## V8Ru (I4/mmm), (101) surface, 8.4 Å film
HISS results
density of states within about 0.2 eV of the Fermi level: 0.827 states/eV per atom

## (100) LaIr$_2$GaGe surface (P4/nmm, No. 129), 6.3 Å slab
HISS results
density of states within about 0.2 eV of the Fermi level: 0.422 states/eV per atom

## (100) Pd$_3$Ni$_7$ surface (C2/m, No. 12), 12.7 Å slab
hybrid DFT (HSE06) results
remark: doubtful: the cells may be in different spin or electronic states, so their differences needn't come from the stated change
density of states within about 0.2 eV of the Fermi level: 0.255 states/eV per atom
spin polarisation near the Fermi level: -22.25 %
largest spin moment on one atom: 1.157 μB

## (110) MgSc$_2$In surface (Pmmm, No. 47), 7.7 Å slab
hybrid DFT (HSE06) results
density of states within about 0.2 eV of the Fermi level: 0.814 states/eV per atom

## (11$\bar{2}$0) Zr$_2$WVC$_4$ surface (R3m, No. 160), 6.3 Å slab
hybrid DFT (HSE06) results
density of states within about 0.2 eV of the Fermi level: 0.281 states/eV per atom

## Ti3Ru2 (P4/mmm), (110) surface, 4.3 Å film
DFT (r2SCAN) results
density of states within about 0.2 eV of the Fermi level: 0.718 states/eV per atom

## CaMgSc$_2$Zn$_4$ (R$\bar{3}$m, No. 166)
DFT (r2SCAN) results
density of states within about 0.2 eV of the Fermi level: 0.505 states/eV per atom

## IrAu8 (I4/mmm)
DFT (LDA) results
density of states within about 0.2 eV of the Fermi level: 0.544 states/eV per atom